Calculations on the (110) Zr3P surface in No. 62 with GGA-PBEsol yield a surface energy of 1.93 J/m².
With r2SCAN+rVV10, we obtain for rhombohedral InSe(0001) covered by hexagonal PbI2(0001) [4H polytype] a work of separation of 0.168 J/m², a shortest distance across of 3.74 Å and an interface dipole of -0.0597 eV.